Computed values

| compound | symmetry | theory | formation energy from the elements [eV atom⁻¹] | measured |
|---|---|---|---|---|
| BaAgSb2 | I4/mmm | DFT (r2SCAN) | -0.61 | - |
| PuBa₂NaO₆ | Fm-3m | DFT (r2SCAN) | -2.79 | - |
| MnOF | Pmn2₁ | r2SCAN+rVV10 | -2.41 | - |
| TaHfY₂N₅ | Cm | DFT (PBEsol) | -1.61 | - |
| NiAs-type NiTe | P6₃/mmc | DFT (PBE) | -0.17 | formation enthalpy -8.52 kcal/mol (NiAs type, 298 K) |
| Sr₃SiO₅ | P4/ncc | DFT (r2SCAN) | -3.22 | - |
| Zr₉O | C2/m | DFT (r2SCAN) | -0.58 | - |
| Co₃Mn | Pm-3m | DFT (r2SCAN) | 0.03 | - |
| Cs₂SbF₅ | I4mm | hybrid DFT (HSE06) | -2.66 | - |
| SnMo₂Ti | P4₂/mmc | DFT (r2SCAN) | -0.15 | - |
| MgIr3 | P63/mmc | DFT (PBE) | -0.05 | - |
| Al₄Co₈Fe₃Ti | P4/mmm | DFT (r2SCAN) | -0.43 | - |